Simulation summary

Task: estimate the HSE06 hybrid DFT result for Na11LiNb4O15(O2) (space group Cm).
Answer: formation energy -2.17 eV/atom

Q: What does r2SCAN meta-GGA give for Au2 Mg1 (space group #139)?
A: The shear modulus is 22 GPa and the Young's modulus is 62 GPa.